amorphous Ga2O3, Ga atom (bonded to 4 O; 3.36 Å from the defect) at interstitial H (charge -1; as a hydroxyl; nearest metals Ga at 2.5 Å, Ga at 2.5 Å, Ga at 2.7 Å, Ga at 2.9 Å and Ga at 3.1 Å); r2SCAN meta-GGA (remark: such values missed their lab check; a learned potential made the glass; metals trap two of the electrons); quadrupole coupling C_Q of ⁷¹Ga 18.5 MHz; field-gradient asymmetry η 0.38
amorphous In-Ga-O with In:Ga = 2:1, Ga atom (bonded to 4 O at 1.83 to 1.90 Å), quenched, defect-free, sample ID 6; r2SCAN with semicore states (remark: such values missed their lab check; a learned potential made the glass); quadrupole coupling C_Q of ⁷¹Ga 10.8 MHz
amorphous In-Ga-Zn oxide (In:Ga:Zn = 2:3:1), Ga atom (bonded to 5 O; 2.76 Å from the defect) at an O vacancy holding two H (charge +2; as one H on metal and a hydroxyl; the missing O was bonded to 1 In and 2 Ga; nearest metals Ga at 1.9 Å, In at 1.9 Å, Ga at 3.1 Å, Ga at 3.2 Å and Ga at 3.6 Å); HSE06 on r2SCAN geometries (remark: such values missed their lab check; a learned potential made the glass; includes a lasting rearrangement of the glass); quadrupole coupling C_Q of ⁷¹Ga -18.5 MHz
amorphous Ga-Zn-O with Ga:Zn = 1:1, Ga atom (bonded to 5 O; to 4 O without the defect; 3.56 Å from the defect) at interstitial H (charge -1; as H on metal; nearest metals Zn at 1.6 Å, Zn at 1.7 Å, Ga at 2.8 Å, Ga at 3.3 Å and Zn at 3.4 Å); HSE06 on r2SCAN geometries (remark: such values missed their lab check; a learned potential made the glass; usually not the lowest form at this charge; includes a lasting rearrangement of the glass); quadrupole coupling C_Q of ⁷¹Ga -10.4 MHz
amorphous In-Ga-O with In:Ga = 1:2, Ga atom (bonded to 4 O; 3.52 Å from the defect) at an O vacancy (charge +2; the missing O was bonded to 2 Ga; nearest metals Ga at 2.2 Å, Ga at 2.7 Å, Ga at 2.9 Å, In at 3.4 Å and In at 3.5 Å); r2SCAN meta-GGA (remark: such values missed their lab check; a learned potential made the glass); quadrupole coupling C_Q of ⁷¹Ga -15.5 MHz; field-gradient asymmetry η 0.44
amorphous oxide with a metal composition of In:Ga:Zn = 1:1:4, Ga atom (bonded to 4 O; 3.47 Å from the defect) at an O vacancy (charge 0; the missing O was bonded to 4 Zn; nearest metals Zn at 1.6 Å, Zn at 1.7 Å, Zn at 1.8 Å, Zn at 1.8 Å and Ga at 3.5 Å); r2SCAN meta-GGA (remark: such values missed their lab check; a learned potential made the glass); quadrupole coupling C_Q of ⁷¹Ga -9.4 MHz; field-gradient asymmetry η 0.50
amorphous InGaZnO4, Ga atom (bonded to 4 O; 3.10 Å from the defect) at an O vacancy holding one H (charge -1; as H on metal; the missing O was bonded to 1 In, 1 Ga and 1 Zn; nearest metals Zn at 1.7 Å, In at 1.9 Å, Ga at 2.3 Å, Ga at 2.6 Å and Ga at 3.1 Å); HSE06 on r2SCAN geometries (remark: such values missed their lab check; a learned potential made the glass; it may ionize in a larger cell; metals trap two of the electrons, and in HSE06 such forms are almost never as stable as charge +1); quadrupole coupling C_Q of ⁷¹Ga -13.8 MHz
amorphous In-Ga-O with In:Ga = 3:1, Ga atom (bonded to 4 O; 3.39 Å from the defect) at an O vacancy with one H 3.7 Å away (charge -1; as H on metal; the missing O was bonded to 2 In and 1 Ga; the metals nearest to the vacant site are In at 2.0 Å, In at 2.0 Å, In at 3.4 Å, In at 3.4 Å and In at 3.5 Å); HSE06 on r2SCAN geometries (remark: such values missed their lab check; a learned potential made the glass; metals trap two of the electrons, and in HSE06 such forms are almost never as stable as charge +1; the sign means little, as η is near 1); quadrupole coupling C_Q of ⁷¹Ga -10.0 MHz
amorphous In-Ga-O with In:Ga = 1:5, Ga atom (bonded to 4 O; 2.66 Å from the defect) at an O vacancy holding two H (charge +2; as one H on metal and a hydroxyl; the missing O was bonded to 3 Ga; nearest metals Ga at 1.9 Å, Ga at 1.9 Å, Ga at 3.1 Å, Ga at 3.8 Å and Ga at 3.9 Å); LAK on r2SCAN geometries (remark: such values missed their lab check; a learned potential made the glass); quadrupole coupling C_Q of ⁷¹Ga 16.3 MHz
amorphous In-Ga-Zn oxide (In:Ga:Zn = 2:1:2), Ga atom (bonded to 4 O at 1.84 to 1.93 Å), defect-free, quenched sample 5; LAK on r2SCAN geometries (remark: such values missed their lab check; a learned potential made the glass); quadrupole coupling C_Q of ⁷¹Ga 17.3 MHz
amorphous Ga-Zn-O with Ga:Zn = 2:1, Ga atom (bonded to 4 O at 1.83 to 1.87 Å) (the 2nd highest in coupling of 3 such), quenched, defect-free, sample ID 6; r2SCAN with semicore states (remark: such values missed their lab check; a learned potential made the glass); quadrupole coupling C_Q of ⁷¹Ga -12.6 MHz
amorphous oxide with a metal composition of In:Ga:Zn = 1:2:1, Ga atom (bonded to 5 O at 1.89 to 2.05 Å), quenched, defect-free, sample ID 8; LAK on r2SCAN geometries (remark: such values missed their lab check; a learned potential made the glass); quadrupole coupling C_Q of ⁷¹Ga -10.5 MHz
amorphous Ga-Zn oxide (Ga:Zn = 5:1), Ga atom (bonded to 5 O at 1.89 to 2.08 Å), defect-free, quenched sample 8; r2SCAN with semicore states (remark: such values missed their lab check; a learned potential made the glass); quadrupole coupling C_Q of ⁷¹Ga 20.7 MHz
amorphous Ga-Zn-O with Ga:Zn = 1:2, Ga atom (bonded to 4 O at 1.80 to 1.87 Å), quenched, defect-free, sample ID 7; r2SCAN with semicore states (remark: such values missed their lab check; a learned potential made the glass); quadrupole coupling C_Q of ⁷¹Ga 16.1 MHz
amorphous oxide with a metal composition of In:Ga:Zn = 1:4:1, Ga atom (bonded to 5 O; 3.79 Å from the defect) at interstitial H (charge +1; as a hydroxyl; nearest metals Ga at 2.5 Å, Ga at 2.6 Å, Ga at 2.6 Å, Ga at 3.1 Å and Ga at 3.2 Å); r2SCAN meta-GGA (remark: such values missed their lab check; a learned potential made the glass); quadrupole coupling C_Q of ⁷¹Ga 11.1 MHz; field-gradient asymmetry η 0.85
amorphous oxide with a metal composition of In:Ga:Zn = 1:3:6, Ga atom (neighbours O at 1.80, 1.80 and 1.80 Å; H at 1.68 Å; nearest metal Ga at 3.03 Å; 1.68 Å from the defect) at an O vacancy holding one H (charge +1; as H on metal; the missing O was bonded to 2 Ga and 1 Zn; nearest metals Ga at 1.8 Å, Ga at 1.8 Å, Zn at 2.6 Å, Zn at 3.2 Å and Ga at 3.4 Å); r2SCAN meta-GGA (remark: such values missed their lab check; a learned potential made the glass); quadrupole coupling C_Q of ⁷¹Ga 18.3 MHz; field-gradient asymmetry η 0.25
amorphous In-Ga-Zn oxide (In:Ga:Zn = 2:1:3), Ga atom (bonded to 4 O at 1.84 to 1.90 Å), defect-free, quenched sample 5; LAK on r2SCAN geometries (remark: such values missed their lab check; a learned potential made the glass); quadrupole coupling C_Q of ⁷¹Ga -12.2 MHz
amorphous Ga-Zn-O with Ga:Zn = 1:5, Ga atom (bonded to 4 O at 1.83 to 1.86 Å) (the lower in coupling of 2 such), quenched, defect-free, sample ID 4; r2SCAN with semicore states (remark: such values missed their lab check; a learned potential made the glass); quadrupole coupling C_Q of ⁷¹Ga -18.4 MHz
amorphous In-Ga-O with In:Ga = 1:1, Ga atom (bonded to 4 O and 1 H; to 5 O without the defect; 2.08 Å from the defect) at an O vacancy with one H 3.0 Å away (charge +1; as H on metal; the missing O was bonded to 2 In and 2 Ga; the metals nearest to the vacant site are In at 2.2 Å, Ga at 2.4 Å, Ga at 2.4 Å, In at 2.8 Å and Ga at 3.4 Å); LAK on r2SCAN geometries (remark: such values missed their lab check; a learned potential made the glass); quadrupole coupling C_Q of ⁷¹Ga 22.0 MHz